{"formula": "Sc12Ni5In", "sg": "Immm", "xc": "r²SCAN", "PDOS(EF) of scandium 3d orbitals per eV per atom of Sc": 0.92, "PDOS(EF) of nickel 3d orbitals per eV per atom of Ni": 0.40, "PDOS(EF) of indium 5s orbitals per eV per atom of In": 0.011, "PDOS(EF) of indium 5p orbitals per eV per atom of In": 0.37}
{"formula": "VIrB3", "sg": "Cmcm, orthorhombic", "xc": "r²SCAN", "PDOS(EF) of vanadium 3d orbitals per eV per atom of V": 1.14, "PDOS(EF) of iridium 5d orbitals per eV per atom of Ir": 0.26, "PDOS(EF) of boron 2p orbitals per eV per atom of B": 0.044}
{"formula": "Sc6GeS5", "sg": "C2/m, monoclinic", "xc": "r²SCAN", "PDOS(EF) of scandium 3d orbitals per eV per atom of Sc": 0.73, "PDOS(EF) of germanium 4s orbitals per eV per atom of Ge": 0.003, "PDOS(EF) of germanium 4p orbitals per eV per atom of Ge": 0.11, "PDOS(EF) of sulfur 3p orbitals per eV per atom of S": 0.058}
{"formula": "LaNiAgGa2", "sg": "P4/nmm, tetragonal", "xc": "r²SCAN", "PDOS(EF) of lanthanum 5d orbitals per eV per atom of La": 0.88, "PDOS(EF) of lanthanum 4f orbitals per eV per atom of La": 0.080, "PDOS(EF) of nickel 3d orbitals per eV per atom of Ni": 0.47, "PDOS(EF) of silver 4d orbitals per eV per atom of Ag": 0.082, "PDOS(EF) of gallium 4s orbitals per eV per atom of Ga": 0.028, "PDOS(EF) of gallium 4p orbitals per eV per atom of Ga": 0.66}
{"formula": "ScMnPdPt", "sg": "F-43m", "xc": "r²SCAN", "PDOS(EF) of scandium 3d orbitals per eV per atom of Sc": 0.56, "PDOS(EF) of manganese 3d orbitals per eV per atom of Mn": 0.21, "PDOS(EF) of palladium 4d orbitals per eV per atom of Pd": 0.21, "PDOS(EF) of platinum 5d orbitals per eV per atom of Pt": 0.24}
{"formula": "CaLaCu2O5", "sg": "P4/mmm, tetragonal", "xc": "r²SCAN", "PDOS(EF) of calcium 3d orbitals per eV per atom of Ca": 0.009, "PDOS(EF) of lanthanum 5d orbitals per eV per atom of La": 0.001, "PDOS(EF) of lanthanum 4f orbitals per eV per atom of La": 0.001, "PDOS(EF) of copper 3d orbitals per eV per atom of Cu": 0.11, "PDOS(EF) of oxygen 2p orbitals per eV per atom of O": 0.074}
{"formula": "BaCa2Zn2Ge2", "sg": "R-3m, rhombohedral", "xc": "r²SCAN", "PDOS(EF) of barium 5d orbitals per eV per atom of Ba": 0.98, "PDOS(EF) of calcium 3d orbitals per eV per atom of Ca": 0.28, "PDOS(EF) of zinc 3d orbitals per eV per atom of Zn": 0.009, "PDOS(EF) of germanium 4s orbitals per eV per atom of Ge": 0.039, "PDOS(EF) of germanium 4p orbitals per eV per atom of Ge": 0.17}
{"formula": "BaAg8Se6", "sg": "R-3", "xc": "r2SCAN+rVV10", "PDOS(EF) of silver 4d orbitals per eV per atom of Ag": 0.30, "PDOS(EF) of barium 5d orbitals per eV per atom of Ba": 0.20, "PDOS(EF) of selenium 4p orbitals per eV per atom of Se": 1.29}
{"formula": "ScFe3Ge2", "sg": "P6/mmm", "xc": "r²SCAN", "PDOS(EF) of scandium 3d orbitals per eV per atom of Sc": 0.33, "PDOS(EF) of iron 3d orbitals per eV per atom of Fe": 0.22, "PDOS(EF) of germanium 4s orbitals per eV per atom of Ge": 0.013, "PDOS(EF) of germanium 4p orbitals per eV per atom of Ge": 0.070}
{"formula": "YMg14Zr", "sg": "Pm, monoclinic", "xc": "r²SCAN", "PDOS(EF) of yttrium 4d orbitals per eV per atom of Y": 1.11, "PDOS(EF) of zirconium 4d orbitals per eV per atom of Zr": 1.03}
{"formula": "CaNi3P2", "sg": "C2/m", "xc": "r²SCAN", "PDOS(EF) of calcium 3d orbitals per eV per atom of Ca": 0.21, "PDOS(EF) of nickel 3d orbitals per eV per atom of Ni": 0.68, "PDOS(EF) of phosphorus 3p orbitals per eV per atom of P": 0.37}
{"formula": "ZnP3", "sg": "Pmmn, orthorhombic", "xc": "r²SCAN", "PDOS(EF) of zinc 3d orbitals per eV per atom of Zn": 0.001, "PDOS(EF) of phosphorus 3p orbitals per eV per atom of P": 0.067}
{"formula": "Rb2SrZn3F12", "sg": "R-3m, rhombohedral", "xc": "r²SCAN", "PDOS(EF) of strontium 4d orbitals per eV per atom of Sr": 0.007, "PDOS(EF) of zinc 3d orbitals per eV per atom of Zn": 0.41, "PDOS(EF) of fluorine 2p orbitals per eV per atom of F": 0.24}
{"formula": "YPd4Zn8", "sg": "I4/mmm", "xc": "r²SCAN", "PDOS(EF) of yttrium 4d orbitals per eV per atom of Y": 1.40, "PDOS(EF) of palladium 4d orbitals per eV per atom of Pd": 0.20, "PDOS(EF) of zinc 3d orbitals per eV per atom of Zn": 0.010}
{"formula": "La2AgAu3", "sg": "Imm2, orthorhombic", "xc": "r²SCAN", "PDOS(EF) of lanthanum 5d orbitals per eV per atom of La": 0.77, "PDOS(EF) of lanthanum 4f orbitals per eV per atom of La": 0.11, "PDOS(EF) of silver 4d orbitals per eV per atom of Ag": 0.033, "PDOS(EF) of gold 5d orbitals per eV per atom of Au": 0.049}
{"formula": "Mg3MnCo8", "sg": "R3m, rhombohedral", "xc": "r²SCAN", "PDOS(EF) of manganese 3d orbitals per eV per atom of Mn": 0.23, "PDOS(EF) of cobalt 3d orbitals per eV per atom of Co": 0.75}
{"formula": "La2Pt4Sb3As", "sg": "P-4m2", "xc": "r²SCAN", "PDOS(EF) of arsenic 4p orbitals per eV per atom of As": 0.22}
{"formula": "kappa-phase Zr9Mo4Fe", "xc": "r²SCAN", "PDOS(EF) of zirconium 4d orbitals per eV per atom of Zr": 0.78, "PDOS(EF) of molybdenum 4d orbitals per eV per atom of Mo": 0.78, "PDOS(EF) of iron 3d orbitals per eV per atom of Fe": 0.95}
{"formula": "TaNi2B2", "sg": "I4/mmm, tetragonal", "xc": "r²SCAN", "PDOS(EF) of tantalum 5d orbitals per eV per atom of Ta": 0.56, "PDOS(EF) of nickel 3d orbitals per eV per atom of Ni": 0.54, "PDOS(EF) of boron 2p orbitals per eV per atom of B": 0.16}
{"formula": "NbV2Mo6", "sg": "P-1, triclinic", "xc": "r²SCAN", "PDOS(EF) of niobium 4d orbitals per eV per atom of Nb": 0.36, "PDOS(EF) of vanadium 3d orbitals per eV per atom of V": 0.66, "PDOS(EF) of molybdenum 4d orbitals per eV per atom of Mo": 0.38}
{"formula": "CaMg12Zn5", "sg": "Immm", "xc": "r²SCAN", "PDOS(EF) of calcium 3d orbitals per eV per atom of Ca": 1.06, "PDOS(EF) of zinc 3d orbitals per eV per atom of Zn": 0.005}
{"formula": "Ca4MgRu", "sg": "C2/c, monoclinic", "xc": "r²SCAN", "PDOS(EF) of calcium 3d orbitals per eV per atom of Ca": 0.47, "PDOS(EF) of ruthenium 4d orbitals per eV per atom of Ru": 0.77}
{"formula": "Ca4SbTe3", "sg": "Pm-3m, cubic", "xc": "r2SCAN+rVV10", "PDOS(EF) of calcium 3d orbitals per eV per atom of Ca": 0.16, "PDOS(EF) of antimony 5s orbitals per eV per atom of Sb": 0.004, "PDOS(EF) of antimony 5p orbitals per eV per atom of Sb": 2.59, "PDOS(EF) of tellurium 5s orbitals per eV per atom of Te": 0.002, "PDOS(EF) of tellurium 5p orbitals per eV per atom of Te": 0.33}
{"formula": "BaPtGe2", "sg": "Cmcm", "xc": "r²SCAN", "PDOS(EF) of barium 5d orbitals per eV per atom of Ba": 0.49, "PDOS(EF) of platinum 5d orbitals per eV per atom of Pt": 0.36, "PDOS(EF) of germanium 4s orbitals per eV per atom of Ge": 0.063, "PDOS(EF) of germanium 4p orbitals per eV per atom of Ge": 0.49}